Simulation summary

hcp Re (space group P63/mmc) by revPBE -> a 2.782 angstrom, c 4.496 angstrom [observed: a = 2.76, c = 4.45 Å]
aluminum triiodide (space group P2<sub>1</sub>/c) by r²SCAN0 -> a 9.813 angstrom, lattice parameter b 6.315 angstrom, c 12.272 angstrom, β angle 108.15 °
defect chalcopyrite zinc selenogallate by RPBE -> a 5.733 angstrom, c 11.225 angstrom [observed: a = 5.496, c = 10.99 Å (defect chalcopyrite, 298 K, structure assignment uncertain)]
beta-silver(I) iodide (space group P6<sub>3</sub>mc) by r²SCANh -> a 4.659 angstrom, c 7.601 angstrom [observed: a = 4.592, c = 7.51 Å (wurtzite)]